DFT results

1. amorphous Hf2Si2O5N2, reaction Si-O + HBr → Si-Br + H-O of one molecule with one Si-O bond, at one 1.67 Å bond picked as typical, with the attacked Si bonded to 2 O and 2 N, and the leaving O to 2 Si at an angle of 129° to the bond: r2SCAN+rVV10 (remark: a learned potential made the glass; other bonds change too; the highest of 2 saddles) ΔE$_{ZPE}$ at the TS (vs. free gas + empty glass) 0.02 eV
2. amorphous InGaZnO4, reaction Ga-O + CH3OH → Ga-OCH3 + H-O of one molecule with one Ga-O bond, at one 1.86 Å bond picked as typical, with the attacked Ga bonded to 5 O, and the leaving O to 2 Ga, 1 In and 1 Zn at angles of 91°, 100° and 158° to the bond: r2SCAN+rVV10 (remark: a learned potential made the glass; other bonds change too; the attacked bond doesn't fully break; includes a lasting rearrangement of the glass) ΔE$_{ZPE}$ at the TS (vs. free gas + empty glass) 0.01 eV, zero-point energy correction to the reaction energy (relative to the free gas and the empty glass) 0.08 eV
3. OH-terminated α-cristobalite SiO$_{2}$(101), 4.9 single SiOH/nm², reaction O-Ni(iPr-amd)* + H2 → O-NiH* + HiPr-amd (co-reactant's ligand exchange; following O-H* + Ni(iPr-amd)2 → O-Ni(iPr-amd)* + HiPr-amd; the grafted Ni is bonded to one O and one OH of the surface; iPr-amd = N,N'-diisopropylacetamidinato), 1.63 nm² slab cell: r2SCAN+rVV10 (remark: the reference surface isn't in its lowest form; the reference surface relaxed to a lower form; the saddle may be that of another motion) ZPE correction to the transition state energy, referenced to the separated reactants 0.14 eV
4. amorphous GeS2, reaction S-S + HCl → S-Cl + H-S of one molecule with one S-S bond, at one 2.06 Å bond picked for a low transition state, with the attacked S bonded to 1 S and 1 Ge, and the leaving S to 2 S at an angle of 107° to the bond: r2SCAN+rVV10 (remark: a learned potential made the glass; the highest of 3 saddles; a higher saddle may lie on the way) ΔE$_{ZPE}$ at the TS (vs. free gas + empty glass) 0.03 eV
5. HfSiO$_{4}$ (amorphous), reaction Si-O + H2S → Si-SH + H-O of one molecule with one Si-O bond, one reaction site chosen for a low transition state: 1.63 Å bond, attacked Si 4-fold coordinated by O, leaving O linked to 1 Si and 1 Hf at 121° from the bond: r2SCAN+rVV10 (remark: a learned potential made the glass; other bonds change too; the highest of 2 saddles; rough, as the saddle's unstable mode wasn't resolved) ΔE$_{ZPE}$ at the TS (vs. free gas + empty glass) 0.12 eV
6. amorphous Si$_{2}$N$_{2}$O with 1.7 × 10¹⁴ NH$_{2}$/cm², 3.4 × 10¹⁴ OH/cm² and 3.4 × 10¹⁴ NH/cm², etch step (*O)SiF3 + HF(g) + HF(g) → *OH + HF(g) + SiF4(g) (HF breaking the last Si-O back bond, with a second HF as the proton's relay; once the site has reacted with 2 HF; the site also has a dative bond to *NH2), reacting Si with initial Si–F 1.64, 1.64, 1.67 Å, Si–N 1.75 Å and Si–O 1.77 Å, 1.77 Å bond cleaved, 1.18 nm² supercell: r2SCAN+rVV10 (remark: one patch of a glass that a learned potential made; one site of one small amorphous model; the reference surface relaxed to a lower form; the relay never takes the proton; the surface is metastable, as it has a lower form) zero-point energy correction to the TS energy with respect to the isolated reactants 0.10 eV
7. Si(100)-(2×1), with one Br on each dimer atom, etch step (*Si)2(*SiBr)SiBr + Cl(g) → (*Si)2SiBrCl + *SiBr• (Cl• breaking the Si-Si dimer bond), 1.18 nm² cell: r2SCAN+rVV10 (remark: without the halogen atom's spin-orbit coupling) ZPE correction to the transition-state energy (vs. separated reactants) 0.00 eV, zero-point energy correction to the pre-reaction adsorption energy 0.01 eV, ZPE(product) − ZPE(separated reactants) 0.03 eV
8. GeSe (amorphous), reaction Ge-Ge + HCl → Ge-Cl + H-Ge of one molecule with one Ge-Ge bond, at one 2.52 Å bond picked as typical, with the attacked Ge bonded to 4 Ge, and the leaving Ge to 2 Se and 2 Ge at angles of 85°, 114° and 120° to the bond: r2SCAN+rVV10 (remark: a learned potential made the glass; other bonds change too) ΔE$_{ZPE}$ at the TS (vs. free gas + empty glass) -0.05 eV, zero-point energy correction to the reaction energy (relative to the free gas and the empty glass) 0.06 eV
9. CaMgSi$_{2}$O$_{6}$ (amorphous), reaction Si-O + NH3 → Si-NH2 + H-O of one molecule with one Si-O bond, at one 1.62 Å bond picked for a low transition state, with the attacked Si bonded to 4 O, and the leaving O to 1 Si, 2 Mg and 1 Ca at angles of 77°, 96° and 147° to the bond: r2SCAN+rVV10 (remark: a learned potential made the glass; other bonds change too; the highest of 3 saddles; rough, as the saddle's unstable mode wasn't resolved; the attacked bond doesn't fully break) ΔE$_{ZPE}$ at the TS (vs. free gas + empty glass) 0.05 eV
10. wurtzite ZnO(10$\bar{1}$0), hydroxylated with 3.0 nm⁻² terminal OH, 3.0 nm⁻² bridging OH and 3.0 nm⁻² H$_{2}$O, reaction O-H* + Si2Cl6 → O-Si(SiCl3)Cl2* + HCl (first ligand exchange; SiCl3 = trichlorosilyl), 1.34 nm² slab cell: r2SCAN+rVV10 ZPE correction to the transition state energy, referenced to the separated reactants 0.01 eV, ZPE(separated products) − ZPE(separated reactants) -0.12 eV